Simulation summary

Within optB88-vdW, Hf3ZrS8 in C2/m is found to have a computed minimum direct band gap of 0.582 eV. Within HSE06, ordered Sn0.25Ge0.75Se0.75Te0.25 in Pm (-1.6% biaxial strain in the (001) plane) is found to have a computed minimum direct band gap of 0.995 eV.